First-principles data

Crystal	System	Theory	Remark	Result
tetragonal HfO<sub>2</sub> in P42/nmc with Si on 12.5% of cation sites, dopants filling adjacent cation planes in sequence, normal to c of the polar phase	unstrained Hf<sub>28</sub>Si<sub>4</sub>O<sub>64</sub> supercell	PBEsol	the same calculation in r2SCAN+rVV10 missed its lab check; the tetragonal cell is distorted, and is tetragonal only on average	mean static permittivity (at fixed strain) 29.2; lowest principal static permittivity (at fixed strain) 18.5; middle principal static permittivity (at fixed strain) 33.6; highest principal static permittivity (at fixed strain) 35.5
monoclinic (P21/c) Hf0.5Zr0.5O2 with Er on 6.25% of the cation sites and compensating vacancies on 1.56% of the O sites	clamped to the polar phase's (001) plane at +2% biaxial strain, in its own lowest orientation, one quasi-random Hf15Zr15Er2O63 cell	PBEsol	not checked against measurements	mean static permittivity (at fixed strain) 18.9; static permittivity normal to the film (at fixed strain, with its long axis in the film's plane and its twofold axis in the film's plane) 21.2; mean optical permittivity 5.02; lowest principal static permittivity (at fixed strain) 16.3; middle principal static permittivity (at fixed strain) 19.2; highest principal static permittivity (at fixed strain) 21.3
P21/c monoclinic phase of Hf<sub>0.5</sub>Zr<sub>0.5</sub>O<sub>2</sub> with La dopants on 6.25% of cation sites and Ta co-dopants on 6.25%	Hf<sub>14</sub>Zr<sub>14</sub>La<sub>2</sub>Ta<sub>2</sub>O<sub>64</sub> SQS supercell, one configuration, matched to the polar phase's (001) plane at -2% biaxial strain, own lowest-energy orientation	r2SCAN+rVV10	not checked against measurements	mean static permittivity (at fixed strain) 19.9; static permittivity normal to the film (at fixed strain, with its long axis along the film's normal and its twofold axis in the film's plane) 16.2; mean optical permittivity 4.78; lowest principal static permittivity (at fixed strain) 16.1; middle principal static permittivity (at fixed strain) 20.3; highest principal static permittivity (at fixed strain) 23.4
polar orthorhombic (Pca21) HfO2 with Mg on 6.25% of the cation sites and Ta on 12.5% of the cation sites	stress-free, one quasi-random Hf26Ta4Mg2O64 cell	LDA	-	mean static permittivity (at fixed strain) 22.1; static permittivity along the long axis a (at fixed strain) 19.8; static permittivity along b (at fixed strain) 24.5; static permittivity along the polar axis c (at fixed strain) 22.1
polar orthorhombic (Pca21) ZrO2 with Ba on 3.12% of the cation sites and compensating vacancies on 1.56% of the O sites	(001) film at +2% biaxial strain, one quasi-random Zr31BaO63 cell	r2SCAN	not checked against measurements	mean static permittivity (at fixed strain) 29.4; static permittivity normal to the film (at fixed strain) 31.4; mean optical permittivity 4.97; static permittivity along the long axis a (at fixed strain) 23.5; static permittivity along b (at fixed strain) 33.2; static permittivity along the polar axis c (at fixed strain) 31.4
polar orthorhombic (Pca21) Hf0.5Zr0.5O2 with La on 6.25% of the cation sites and Ta on 6.25% of the cation sites	stress-free, one quasi-random Hf14Zr14La2Ta2O64 cell	LDA	-	mean static permittivity (at fixed strain) 24.5; static permittivity along the long axis a (at fixed strain) 21.5; static permittivity along b (at fixed strain) 27.2; static permittivity along the polar axis c (at fixed strain) 24.9
polar orthorhombic HfO<sub>2</sub> (space group Pca2_1) with 12.5% of the cations replaced by Y and 6.25% of the anions replaced by F	σ = 0, single SQS configuration, Hf<sub>28</sub>Y<sub>4</sub>O<sub>60</sub>F<sub>4</sub>	HSE06	-	mean static permittivity (at fixed strain) 20.0; static permittivity along the long axis a (at fixed strain) 18.1; static permittivity along b (at fixed strain) 20.7; static permittivity along the polar axis c (at fixed strain) 21.1
tetragonal (P42/nmc) ZrO2 with Ga on 6.25% of the cation sites and compensating vacancies on 1.56% of the O sites	clamped to the polar phase's (001) plane at +1% biaxial strain, in its own lowest orientation, one quasi-random Zr30Ga2O63 cell	r2SCAN	the same calculation in r2SCAN+rVV10 missed its lab check; the tetragonal cell is distorted, and is tetragonal only on average; functionals disagree widely	mean static permittivity (at fixed strain) 18.4; static permittivity normal to the film (at fixed strain, with its fourfold axis in the film's plane) 20.5; lowest principal static permittivity (at fixed strain) 14.8; middle principal static permittivity (at fixed strain) 19.4; highest principal static permittivity (at fixed strain) 21.0
monoclinic P21/c Hf<sub>0.5</sub>Zr<sub>0.5</sub>O<sub>2</sub> with 3.12% cation-site Mg doping and 1.56% of O sites vacant for charge compensation	Zr<sub>16</sub>Hf<sub>15</sub>MgO<sub>63</sub> SQS supercell, one configuration, matched to the polar phase's (001) plane at -1% biaxial strain, own lowest-energy orientation	r2SCAN	not checked against measurements	mean static permittivity (at fixed strain) 18.1; static permittivity normal to the film (at fixed strain, with its long axis along the film's normal and its twofold axis in the film's plane) 15.5; mean optical permittivity 4.66; lowest principal static permittivity (at fixed strain) 15.1; middle principal static permittivity (at fixed strain) 19.3; highest principal static permittivity (at fixed strain) 19.8
monoclinic HfO<sub>2</sub>, space group P21/c, with Si substituted on 18.8% of the cation sublattice	σ = 0, single SQS configuration, Hf<sub>26</sub>Si<sub>6</sub>O<sub>64</sub>	r2SCAN	the monoclinic phase is strongly distorted	mean static permittivity (at fixed strain) 20.2; lowest principal static permittivity (at fixed strain) 16.9; middle principal static permittivity (at fixed strain) 21.2; highest principal static permittivity (at fixed strain) 22.5
monoclinic (P21/c) ZrO2 with Ti on 6.25% of the cation sites	clamped to the polar phase's (001) plane at -2% biaxial strain, in its own lowest orientation, one quasi-random Zr30Ti2O64 cell	r2SCAN	not checked against measurements	mean static permittivity (at fixed strain) 20.5; static permittivity normal to the film (at fixed strain, with its long axis along the film's normal and its twofold axis in the film's plane) 16.9; mean optical permittivity 5.00; lowest principal static permittivity (at fixed strain) 16.5; middle principal static permittivity (at fixed strain) 22.1; highest principal static permittivity (at fixed strain) 22.9
P42/nmc Hf<sub>0.5</sub>Zr<sub>0.5</sub>O<sub>2</sub> containing 6.25% uncompensated V_O per O site	σ = 0, single SQS configuration, Hf<sub>16</sub>Zr<sub>16</sub>O<sub>60</sub>	HSE06	the same calculation in r2SCAN+rVV10 missed its lab check	mean static permittivity (at fixed strain) 62.1; lowest principal static permittivity (at fixed strain) 18.8; middle principal static permittivity (at fixed strain) 69.0; highest principal static permittivity (at fixed strain) 98.4
Ruddlesden-Popper Ba3Zr2O7	(001) film at -2% biaxial strain, space group Ccce, the ideal Ruddlesden-Popper cell's axes a ≤ b, single domain at 0 K and fixed strain	PBEsol	not checked against measurements	mean static permittivity 35.2; static permittivity normal to the film 27.3; static permittivity along a 39.2; static permittivity along b 39.2; static permittivity along c 27.3
t-phase HfO<sub>2</sub> (space group P42/nmc) with 12.5 cation% La and 12.5 cation% Nb	σ = 0, single SQS configuration, Hf<sub>24</sub>La<sub>4</sub>Nb<sub>4</sub>O<sub>64</sub>	r2SCAN+rVV10	this method missed its lab check; the tetragonal cell is distorted, and is tetragonal only on average	mean static permittivity (at fixed strain) 40.8; lowest principal static permittivity (at fixed strain) 24.7; middle principal static permittivity (at fixed strain) 44.5; highest principal static permittivity (at fixed strain) 53.1
Al/Sb co-substituted anatase TiO<sub>2</sub> with 2 Al and 2 Sb on the Ti sublattice per 8 f.u.	lowest in energy of the arrangements tried, relaxed to σ<sub>ij</sub> = 0, C2/m space group, ideal anatase frame with a ≤ b, one domain, fixed-strain response at 0 K	LDA	the same calculation in r2SCAN+rVV10 missed its lab check	mean static permittivity 21.1; static permittivity along a 22.3; static permittivity along b 28.0; static permittivity along c 13.2
perovskite CaTiO<sub>3</sub> with 1 Y and 1 Ta both substituting for Ti per 8 formula units	lowest-energy configuration found, zero stress, space group P1, pseudocubic axes a ≤ b ≤ c, single-domain response at 0 K and constant strain	LDA	the same calculation in r2SCAN+rVV10 missed its lab check; the cell is polar, so this may be a frozen ferroelectric's response; r2SCAN+rVV10 overestimates undoped CaTiO3's permittivity	mean static permittivity 105; static permittivity along a 101; static permittivity along b 154; static permittivity along c 59.4
monoclinic ZrO<sub>2</sub>, space group P21/c, with C substituted on 12.5% of the cation sublattice	σ = 0, single SQS configuration, Zr<sub>28</sub>C<sub>4</sub>O<sub>64</sub>	r2SCAN	-	mean static permittivity (at fixed strain) 17.2; lowest principal static permittivity (at fixed strain) 16.1; middle principal static permittivity (at fixed strain) 16.9; highest principal static permittivity (at fixed strain) 18.5
polar orthorhombic (Pca21) HfO2 with Y on 6.25% of the cation sites and Ta on 6.25% of the cation sites	(001) film at 0% biaxial strain, one quasi-random Hf28Y2Ta2O64 cell	r2SCAN+rVV10	not checked against measurements	mean static permittivity (at fixed strain) 21.6; static permittivity normal to the film (at fixed strain) 22.0; mean optical permittivity 4.76; static permittivity along the long axis a (at fixed strain) 19.3; static permittivity along b (at fixed strain) 23.7; static permittivity along the polar axis c (at fixed strain) 22.0
monoclinic P21/c ZrO<sub>2</sub> with 3.12% cation-site Mg doping and 1.56% of O sites vacant for charge compensation	Zr<sub>31</sub>MgO<sub>63</sub> SQS supercell, one configuration, matched to the polar phase's (001) plane at -2% biaxial strain, own lowest-energy orientation	r2SCAN+rVV10	not checked against measurements	mean static permittivity (at fixed strain) 18.3; static permittivity normal to the film (at fixed strain, with its long axis along the film's normal and its twofold axis in the film's plane) 15.8; mean optical permittivity 4.83; lowest principal static permittivity (at fixed strain) 15.6; middle principal static permittivity (at fixed strain) 19.4; highest principal static permittivity (at fixed strain) 20.0
tetragonal P42/nmc HfO<sub>2</sub> with Mg substituting 6.25% of the cation sites and charge-compensating vacancies on 3.12% of the O sites	Hf<sub>30</sub>Mg<sub>2</sub>O<sub>62</sub> SQS supercell, one configuration, matched to the polar phase's (001) plane at +2% biaxial strain, own lowest-energy orientation	LDA	the same calculation in r2SCAN+rVV10 missed its lab check; the tetragonal cell is distorted, and is tetragonal only on average; linear only in small fields	mean static permittivity (at fixed strain) 36.0; static permittivity normal to the film (at fixed strain, with its fourfold axis in the film's plane) 35.2; lowest principal static permittivity (at fixed strain) 20.1; middle principal static permittivity (at fixed strain) 35.2; highest principal static permittivity (at fixed strain) 52.6
P21/c monoclinic phase of Hf<sub>0.5</sub>Zr<sub>0.5</sub>O<sub>2</sub> with Ca dopants on 6.25% of cation sites and W co-dopants on 6.25%	σ = 0, single SQS configuration, Hf<sub>14</sub>Zr<sub>14</sub>Ca<sub>2</sub>W<sub>2</sub>O<sub>64</sub>	r2SCAN	-	mean static permittivity (at fixed strain) 20.3; lowest principal static permittivity (at fixed strain) 16.5; middle principal static permittivity (at fixed strain) 21.5; highest principal static permittivity (at fixed strain) 22.9
tetragonal (P42/nmc) ZrO2 with Mg on 6.25% of the cation sites and compensating vacancies on 3.12% of the O sites	clamped to the polar phase's (111) plane at -2% biaxial strain, in its own lowest orientation, one quasi-random Zr30Mg2O62 cell	PBEsol	the same calculation in r2SCAN+rVV10 missed its lab check	mean static permittivity (at fixed strain) 37.2; static permittivity normal to the film (at fixed strain, with its fourfold axis at about 55° to the film's normal) 39.8; lowest principal static permittivity (at fixed strain) 21.6; middle principal static permittivity (at fixed strain) 41.7; highest principal static permittivity (at fixed strain) 48.2
tetragonal P42/nmc Hf<sub>0.5</sub>Zr<sub>0.5</sub>O<sub>2</sub> with Cd substituting 3.12% of the cation sites and charge-compensating vacancies on 1.56% of the O sites	σ = 0, single SQS configuration, Zr<sub>16</sub>Hf<sub>15</sub>CdO<sub>63</sub>	PBEsol	the same calculation in r2SCAN+rVV10 missed its lab check	mean static permittivity (at fixed strain) 66.1; lowest principal static permittivity (at fixed strain) 20.4; middle principal static permittivity (at fixed strain) 76.1; highest principal static permittivity (at fixed strain) 101.8
FE o-phase HfO<sub>2</sub> (Pca2_1) containing substitutional Y (12.5% of cations, filling adjacent bc cation planes in turn) and compensating O vacancies (3.12% of O sites)	unstrained Hf<sub>28</sub>Y<sub>4</sub>O<sub>62</sub> supercell	HSE06	-	mean static permittivity (at fixed strain) 22.1; static permittivity along the long axis a (at fixed strain) 18.9; static permittivity along b (at fixed strain) 22.3; static permittivity along the polar axis c (at fixed strain) 25.1
Ba-alloyed SrTiO<sub>3</sub> perovskite with 3 Ba on the Sr sublattice per 4 formula units	lowest arrangement found, (001) film at +2% biaxial strain, space group Pmm2, pseudocubic axes a ≤ b, single domain at 0 K and fixed strain	r2SCAN+rVV10 with PBEsol's Born charges and ε∞	this method missed its lab check; for one orientation of the dopants; the cell is polar, so this may be a frozen ferroelectric's response; omits the quantum motion that keeps real SrTiO3 non-polar	mean static permittivity 61.6; static permittivity normal to the film 118; static permittivity along a 33.4; static permittivity along b 33.4; static permittivity along c 118
P21/c monoclinic phase of ZrO<sub>2</sub> with Ca dopants on 3.12% of cation sites and Mo co-dopants on 3.12%	σ = 0, single SQS configuration, Zr<sub>30</sub>CaMoO<sub>64</sub>	HSE06	-	mean static permittivity (at fixed strain) 20.1; lowest principal static permittivity (at fixed strain) 16.5; middle principal static permittivity (at fixed strain) 20.9; highest principal static permittivity (at fixed strain) 22.9
tetragonal (P42/nmc) ZrO2 with uncompensated vacancies on 1.56% of the O sites	clamped to the polar phase's (001) plane at 0% biaxial strain, in its own lowest orientation, Zr32O63 cell	PBEsol	the same calculation in r2SCAN+rVV10 missed its lab check	mean static permittivity (at fixed strain) 57.5; static permittivity normal to the film (at fixed strain, with its fourfold axis in the film's plane) 77.1; lowest principal static permittivity (at fixed strain) 19.2; middle principal static permittivity (at fixed strain) 75.5; highest principal static permittivity (at fixed strain) 77.9
monoclinic Hf<sub>0.5</sub>Zr<sub>0.5</sub>O<sub>2</sub>, space group P21/c, with Ce substituted on 6.25% of the cation sublattice	σ = 0, single SQS configuration, Hf<sub>15</sub>Zr<sub>15</sub>Ce<sub>2</sub>O<sub>64</sub>	HSE06	-	mean static permittivity (at fixed strain) 18.9; lowest principal static permittivity (at fixed strain) 16.1; middle principal static permittivity (at fixed strain) 19.4; highest principal static permittivity (at fixed strain) 21.2
P21/c Hf<sub>0.5</sub>Zr<sub>0.5</sub>O<sub>2</sub> co-doped with 6.25% Al and 6.25% Ga on the cation sublattice, charge-compensated by vacancies on 3.12% of O sites	σ = 0, single SQS configuration, Hf<sub>14</sub>Zr<sub>14</sub>Al<sub>2</sub>Ga<sub>2</sub>O<sub>62</sub>	r2SCAN+rVV10	-	mean static permittivity (at fixed strain) 17.8; lowest principal static permittivity (at fixed strain) 15.5; middle principal static permittivity (at fixed strain) 18.1; highest principal static permittivity (at fixed strain) 19.6
anatase TiO<sub>2</sub>:Nd,H (1 Nd replacing Ti, 1 interstitial H, 8-formula-unit cell)	lowest-energy configuration in the search, zero-stress geometry, symmetry P1, a ≤ b along the parent anatase axes, single-domain crystal at constant strain, 0 K	PBEsol	the same calculation in r2SCAN+rVV10 missed its lab check; the cell is polar, so this may be a frozen ferroelectric's response	mean static permittivity 42.2; static permittivity along a 36.6; static permittivity along b 63.3; static permittivity along c 26.6
ferroelectric Pca21-phase Hf<sub>0.75</sub>Zr<sub>0.25</sub>O<sub>2</sub> with uncompensated V_O (1.56% of O sites)	σ = 0, single SQS configuration, Hf<sub>24</sub>Zr<sub>8</sub>O<sub>63</sub>	LDA	not checked against measurements	mean static permittivity (at fixed strain) 22.0; mean optical permittivity 5.47; static permittivity along the long axis a (at fixed strain) 19.7; static permittivity along b (at fixed strain) 24.2; static permittivity along the polar axis c (at fixed strain) 22.1
t-phase HfO<sub>2</sub> (space group P42/nmc) with 6.25 cation% Ba and 6.25 cation% Mo	σ = 0, single SQS configuration, Hf<sub>28</sub>Ba<sub>2</sub>Mo<sub>2</sub>O<sub>64</sub>	LDA	the same calculation in r2SCAN+rVV10 missed its lab check; the tetragonal cell is distorted, and is tetragonal only on average	mean static permittivity (at fixed strain) 37.0; lowest principal static permittivity (at fixed strain) 24.2; middle principal static permittivity (at fixed strain) 38.5; highest principal static permittivity (at fixed strain) 48.2